According to AM05, a Sn-on-In substitution in tetragonal ZrIr2In (space group I4/mmm) (1 in 8) has an electronic DOS in a window of about ±0.4 eV centered on the Fermi energy of 0.272 states/eV per atom. At the DFT-PBEsol level, a neutral vacant Ba site in tetragonal Ba2ZrFeO6 (space group I4/mmm) (30-atom cell) shows an electronic DOS in a window of about ±0.4 eV centered on the Fermi energy of 0.233 states/eV per atom, a spin polarization P close to the Fermi level of -93.66 %, a net μ_spin per cell of 8 Bohr magnetons and a largest single-site spin moment (m_max) of 1.995 Bohr magnetons. At the DFT-PBEsol level, a Si-on-Sn substitution in tetragonal Pt6PdSn (space group P4/mmm) (1 in 4) shows an electronic DOS in a window of about ±0.4 eV centered on the Fermi energy of 0.990 states/eV per atom. At the DFT-PBEsol level, KY2MnO5 (space group Immm) shows an electronic DOS in a window of about ±0.4 eV centered on the Fermi energy of 0.183 states/eV per atom, a spin polarization P close to the Fermi level of 86.39 % and a largest single-site spin moment (m_max) of 3.267 Bohr magnetons. According to rSCAN, Mn5Si3-type Ti5Si3 has an electronic DOS in a window of about ±0.4 eV centered on the Fermi energy of 0.651 states/eV per atom. According to DFT-r2SCAN, trigonal Ni7Cu2 (space group P-31m) has an electronic DOS in a window of about ±0.4 eV centered on the Fermi energy of 1.050 states/eV per atom, a spin polarization P close to the Fermi level of -70.04 % and a largest single-site spin moment (m_max) of 0.736 Bohr magnetons. According to vdW-DF2, a Re-on-Mo substitution (site 3 of 4) in cubic Nb3Mo13 (space group Pm-3m) (1 in 26) has an electronic DOS in a window of about ±0.4 eV centered on the Fermi energy of 0.542 states/eV per atom. According to DFT-HSE06, kotulskite (PdTe) (space group P63/mmc) has an electronic DOS in a window of about ±0.4 eV centered on the Fermi energy of 0.400 states/eV per atom. According to DFT-r2SCAN, Ru substituting for Pd (site 2 of 2) in D022 NbPd3 (space group I4/mmm) (1 in 27) has an electronic DOS in a window of about ±0.4 eV centered on the Fermi energy of 0.496 states/eV per atom. According to DFT-r2SCAN, a Bi-on-Sb substitution in trigonal HgSb2 (space group P-3m1) (8.33% Bi) has an electronic DOS in a window of about ±0.4 eV centered on the Fermi energy of 0.309 states/eV per atom. According to DFT-r2SCAN, Cr substituting for Ge in Zr5Ge3 (space group P63/mcm) (16.7% Cr) has an electronic DOS in a window of about ±0.4 eV centered on the Fermi energy of 0.691 states/eV per atom. At the DFT-PBEsol level, a Cu-on-Fe substitution (next to 8 Fe) in rhombohedral Fe5Co3 (space group R-3m) (1 in 20) shows an electronic DOS in a window of about ±0.4 eV centered on the Fermi energy of 0.714 states/eV per atom, a spin polarization P close to the Fermi level of -44.32 %, a net μ_spin per cell of 70.56 Bohr magnetons and a largest single-site spin moment (m_max) of 2.739 Bohr magnetons. At the DFT-HSE06 level, a Nb-on-Zr substitution (16-fold site) in monoclinic ZrCuAl2 (space group C2/m) (1 in 9) shows an electronic DOS in a window of about ±0.4 eV centered on the Fermi energy of 0.221 states/eV per atom. According to r2SCAN+rVV10, Al substituting for Ge (site 5 of 7) in Ge7C5 (space group Cm) (1 in 21) has an electronic DOS in a window of about ±0.4 eV centered on the Fermi energy of 0.100 states/eV per atom. At the r2SCAN+D3(BJ)-ATM level, a F-on-O substitution (4-fold site) in tetragonal Ti3O4 (space group I4/mmm) (1 in 20) shows an electronic DOS in a window of about ±0.4 eV centered on the Fermi energy of 0.378 states/eV per atom. According to DFT-r2SCAN, Ni substituting for Ga in V2GaC (space group P63/mmc) (1 in 8) has an electronic DOS in a window of about ±0.4 eV centered on the Fermi energy of 0.577 states/eV per atom. At the DFT (LDA) level, a Cr-on-vanadium substitution in cubic Mg2VO4 (space group Fd-3m) (1 in 4) shows an electronic DOS in a window of about ±0.4 eV centered on the Fermi energy of 0.357 states/eV per atom, a spin polarization P close to the Fermi level of 98.27 %, a net μ_spin per cell of 4.998 Bohr magnetons and a largest single-site spin moment (m_max) of 1.992 Bohr magnetons. At the rev-vdW-DF2 level, a neutral vacant Mo site (site 2 of 3) in trigonal TaMo3SSe7 (space group P3m1) (36-atom cell) shows an electronic DOS in a window of about ±0.4 eV centered on the Fermi energy of 0.468 states/eV per atom. According to DFT-HSE06, a Ga-on-vanadium substitution in trirutile WV2O6 (1 in 8) has an electronic DOS in a window of about ±0.4 eV centered on the Fermi energy of 0.000 states/eV per atom, a net μ_spin per cell of 14 Bohr magnetons and a largest single-site spin moment (m_max) of 1.649 Bohr magnetons. At the rev-vdW-DF2 level, a neutral native Au interstitial in monoclinic CaPt4Au8 (space group C2/m) (26-atom cell) shows an electronic DOS in a window of about ±0.4 eV centered on the Fermi energy of 0.444 states/eV per atom. At the optB88-vdW level, a Se-on-P substitution (next to 3 Ti and 3 V) in trigonal TiV3C2P2 (space group P3m1) (1 in 8) shows an electronic DOS in a window of about ±0.4 eV centered on the Fermi energy of 0.430 states/eV per atom. At the DFT (LDA) level, a Ge-on-Sb substitution in trigonal CsNaCd2Sb2 (space group P-3m1) (1 in 8) shows an electronic DOS in a window of about ±0.4 eV centered on the Fermi energy of 0.300 states/eV per atom. At the rev-vdW-DF2 level, a neutral vacant Ga site (5-fold site) in tetragonal La2Rh4ZnGa3 (space group P-4m2) (30-atom cell) shows an electronic DOS in a window of about ±0.4 eV centered on the Fermi energy of 0.492 states/eV per atom. At the rev-vdW-DF2 level, LaPd4Al (space group Cmmm) shows an electronic DOS in a window of about ±0.4 eV centered on the Fermi energy of 0.361 states/eV per atom. According to SCAN, an Y-on-Sc substitution in tetragonal Sc2ZnAl (space group P4/mmm) (25% Y) has an electronic DOS in a window of about ±0.4 eV centered on the Fermi energy of 0.564 states/eV per atom. At the MS1 level, a neutral Si-on-Pd antisite (11-fold site) in BaPd6Si4 (space group P-6m2) (33-atom cell) shows an electronic DOS in a window of about ±0.4 eV centered on the Fermi energy of 0.403 states/eV per atom. According to HSEsol, In substituting for Sn (site 2 of 3) in SnGe (space group P-1) (1 in 12) has an electronic DOS in a window of about ±0.4 eV centered on the Fermi energy of 0.160 states/eV per atom. According to DFT-r2SCAN, a Cu-on-Ag substitution (next to 2 Ag, 4 Al and 6 Zn) in monoclinic Ag3Zn4Al2 (space group C2/m) (1 in 12) has an electronic DOS in a window of about ±0.4 eV centered on the Fermi energy of 0.266 states/eV per atom. According to r2SCAN+SOC, a Ge-on-Al substitution (next to 6 Rh and 2 Ru) in orthorhombic RuRh5Al6 (space group Immm) (1 in 12) (remark: doubtful) has an electronic DOS in a window of about ±0.4 eV centered on the Fermi energy of 0.248 states/eV per atom. At the r2SCAN+rVV10 level, a Co-on-Mn substitution in tetragonal Cu2InMnSe4 (space group I-42m) (1 in 4) shows an electronic DOS in a window of about ±0.4 eV centered on the Fermi energy of 0.416 states/eV per atom, a spin polarization P close to the Fermi level of 51.52 %, a net μ_spin per cell of 14.04 Bohr magnetons and a largest single-site spin moment (m_max) of 4.232 Bohr magnetons. At the DFT-r2SCAN level, a Ni-on-Co substitution (next to 8 Co and 4 Pd) in tetragonal Co5Pd3 (space group I4/mmm) (1 in 20) shows an electronic DOS in a window of about ±0.4 eV centered on the Fermi energy of 0.864 states/eV per atom, a spin polarization P close to the Fermi level of -70.50 %, a net μ_spin per cell of 41.82 Bohr magnetons and a largest single-site spin moment (m_max) of 2.061 Bohr magnetons. At the DFT-r2SCAN level, a Sc-on-Ti substitution in cubic Ti4Ir7Si6 (space group Im-3m) (1 in 8) shows an electronic DOS in a window of about ±0.4 eV centered on the Fermi energy of 0.427 states/eV per atom.